Computed values

Ir3PtNi4Si8 in Pm, No. 6, neutral Ir vacancy defect (VIr) (next to 4 Ir and 6 Si), 32-atom cell / HSE12 / density of states within about 0.4 eV of the Fermi level 0.185 states/eV per atom
La4Cu2O in I4/mmm, No. 139, S atom occupying an O lattice site (SO), 1 in 5 / vdW-DF-C09 / density of states within about 0.4 eV of the Fermi level 0.856 states/eV per atom
Y2ZnSb4 in P-4m2, No. 115 / HISS / density of states within about 0.4 eV of the Fermi level 0.223 states/eV per atom
Hf5ZrN6 in Cm, No. 8, neutral C at an interstitial site (C_i), 36-atom cell / HSE06 / density of states within about 0.4 eV of the Fermi level 0.190 states/eV per atom